With GLLB-SC, we obtain for Mg₂Zn₂S₃Se in P3m1, #156 (-1.6% biaxial strain in the (0001) plane) a calculated smallest valence-to-conduction band gap at the same k-point of 3.295 eV. With PET-OMat-S (machine-learned potential), we obtain for LiCu₂ in P3̄m1, #164 (remark: without LO-TO splitting) a highest Γ-point phonon frequency of 410 1/cm. Calculations on Pb3Hg3Sb2WO14 in P321 with PBEsol+U (remark: doubtful) yield an electron effective mass m* of 0.92 m_0. Calculations on Li₂TaAsO₆ in R3, #146 with PET-OMat-S (machine-learned potential) yield a Voigt–Reuss–Hill shear modulus of 118.2 GPa, a Hill-averaged Young's modulus of 281.5 GPa, an elastic tensor component C11 of 282.1 GPa, an elastic tensor component C12 of 45.10 GPa, an elastic tensor component C13 of 102.7 GPa and an elastic tensor component C33 of 318.0 GPa. With EAM (force field), we obtain for Fe₂Co₃Pd₃ in P4̄m2, #115 an average volume per atom of 12.8 A^3/atom. With PET-MAD-S 1.6 (machine-learned potential), we obtain for GaAlSb₂ in P3m1, #156 (-0.75% uniaxial strain along [11-20]) a strain-induced change in total energy of 0.389 meV atom⁻¹ and an axial stress under uniaxial loading (tensile positive) of -0.580 GPa. Calculations on a sheet of WSSe (+0.75% biaxial strain in its plane) with GGA-PBEsol (remark: doubtful) yield a conduction band minimum below the vacuum level of 4.12 eV. Calculations on Ag₃SBr in R3, #146 with PET-MAD-S 1.6 (machine-learned potential) yield a formation enthalpy of -0.29 eV atom⁻¹.